First-principles data

Formula  System  Functional  Remark  ¹⁷O QCC (C_Q) [MHz]  EFG tensor asymmetry
InGaZnO$_4$ in a low-density amorphous state at 4.75 g/cm³  O atom (neighbours Ga at 1.96 Å (which has 4 O), Ga at 1.97 Å (4 O), Zn at 2.07 Å (3 O), Zn at 2.07 Å (4 O); 1.94 Å from the defect) at an O vacancy holding one H (charge +1; as H on metal; the missing O was bonded to 1 In, 1 Ga and 1 Zn; nearest metals Zn at 1.8 Å, Ga at 2.2 Å, In at 2.2 Å, Ga at 3.2 Å and Zn at 3.7 Å)  HSE06 on r2SCAN geometries  such values missed their lab check; a learned potential made the glass  -1.93  0.56